compound	system	theory	remark	result
non-crystalline In-Zn oxide of metal composition In:Zn = 1:3	O atom (bonded to 2 In and 2 Zn; 3.18 Å from the defect) at an O vacancy holding one H (charge +1; as H on metal; the missing O was bonded to 2 In and 2 Zn; nearest metals Zn at 1.8 Å, In at 2.2 Å, In at 2.4 Å, Zn at 2.6 Å and Zn at 3.0 Å)	DFT-r2SCAN	not checked against measurements; a learned potential made the glass; without the cell's charged background, about 0.2 eV higher per unit of positive charge; with the core hole its sign may differ	initial-state O 1s binding-energy shift (relative to its element's mean in the defect-free film) 0.57 eV; initial-state O 1s binding-energy shift (relative to the same atom without the defect) 0.19 eV
CoCl2 (10-14)	reaction CoH* + Cl* → Co vacancy + CoHCl(g) at a top Co atom (originally bonded to 5 Cl), A = 1.49 nm² per surface cell	HSE06-D3(BJ)//r2SCAN+rVV10	not checked against measurements; a structure isn't fully relaxed; another spin state is close in energy	desorption energy of the etch product 2.82 eV
MoF_ads on molybdenum (110)	-	RPBE//rev-vdW-DF2	the same calculation in rev-vdW-DF2 missed its lab check	formation energy (against Mo(s), HF(g) and H2(g)) -0.34 eV
a free-standing (11-20) film of 2 cation layers cut from α (corundum, R-3c) Al2O3	indexed on a 4.8 × 4.8 × 13.0 Å cell, bare	HSE06 on r2SCAN+rVV10 geometries	not checked against measurements; it may have no barrier to the lower form; only metastable; the k-mesh can miss a band edge	ionisation energy (mean of both faces) 7.75 eV; electron affinity (mean of both faces) 3.09 eV; calculated band gap (counting any surface states) 4.66 eV